First-principles data

| formula | space group | method | result |
|---|---|---|---|
| AgTeS | #1 | r2SCAN+rVV10 | elastic tensor component C45 -2.0 GPa; elastic tensor component C46 3.2 GPa; elastic tensor component C56 -0.4 GPa |
| cobalt digermanide | #58 | r2SCAN | elastic tensor component C44 110 GPa; elastic tensor component C55 53.7 GPa; elastic tensor component C66 80.9 GPa |
| niobium oxytrichloride | #113 | r2SCAN+rVV10 | elastic tensor component C11 20.1 GPa; elastic tensor component C12 11.3 GPa; elastic tensor component C13 8.2 GPa; elastic tensor component C33 86.1 GPa; elastic tensor component C44 12.6 GPa; elastic tensor component C66 11.6 GPa |
| Bi2MnIrO8 | Cmmm | r2SCAN+U | elastic tensor component C11 315 GPa; elastic tensor component C12 -17.7 GPa; elastic tensor component C13 143 GPa; elastic tensor component C22 240 GPa; elastic tensor component C23 57.8 GPa; elastic tensor component C33 293 GPa |
| SrFeTeO6 | #5 | r2SCAN+U | elastic tensor component C44 41.6 GPa; elastic tensor component C55 42.0 GPa; elastic tensor component C66 48.0 GPa; elastic tensor component C15 14.8 GPa; elastic tensor component C25 -21.3 GPa; elastic tensor component C35 -1.9 GPa |
| Sr2Ga2Si | C2/m | r2SCAN | elastic tensor component C11 78.5 GPa; elastic tensor component C12 22.8 GPa; elastic tensor component C13 27.2 GPa; elastic tensor component C22 97.3 GPa; elastic tensor component C23 28.2 GPa; elastic tensor component C33 78.4 GPa |
| LiVO2(IO3)2 | #14 | r2SCAN | elastic tensor component C46 6.7 GPa |
| SnP2S6 | #146 | r2SCAN+rVV10 | elastic tensor component C11 86.8 GPa; elastic tensor component C12 20.4 GPa; elastic tensor component C13 2.3 GPa; elastic tensor component C33 31.9 GPa; elastic tensor component C44 7.3 GPa; elastic tensor component C14 -0.4 GPa |
| Y2NiAu | P21/m | r2SCAN | elastic tensor component C11 119 GPa; elastic tensor component C12 82.2 GPa; elastic tensor component C13 67.4 GPa; elastic tensor component C22 111 GPa; elastic tensor component C23 76.4 GPa; elastic tensor component C33 102 GPa |
| FeV3(PO4)6 | #146 | r2SCAN+U | elastic tensor component C15 0.3 GPa |
| Na2B2O4(OH)4·6H2O | #2 | r2SCAN+rVV10 | elastic tensor component C24 2.4 GPa; elastic tensor component C25 -6.1 GPa; elastic tensor component C26 2.9 GPa; elastic tensor component C34 -1.4 GPa; elastic tensor component C35 -5.0 GPa; elastic tensor component C36 1.6 GPa |
| C11H10O5 | #4 | r2SCAN+rVV10 | elastic tensor component C11 19.1 GPa; elastic tensor component C12 7.9 GPa; elastic tensor component C13 11.2 GPa; elastic tensor component C22 83.8 GPa; elastic tensor component C23 3.7 GPa; elastic tensor component C33 31.4 GPa |